Simulation summary

amorphous yttrium oxide on InGaP2 by dielectric-dependent PBE0 (remark: a learned potential made the glass; this method failed its lab check) => calculated insulator band gap 5.464 eV
amorphous Tb0.8Si0.2O0.97N0.42 on 1L-MoS2 by dielectric-dependent PBE0 (remark: a learned potential made the glass; this method failed its lab check; 4f levels left out) => calculated insulator band gap 4.169 eV
amorphous Zr0.7Mg0.3O1.7 on 4H-SiC by dielectric-dependent PBE0 (remark: a learned potential made the glass) => calculated insulator band gap 5.718 eV
amorphous Zr0.7Sr0.3O1.7 on 4H-SiC by dielectric-dependent PBE0 (remark: a learned potential made the glass) => calculated insulator band gap 5.811 eV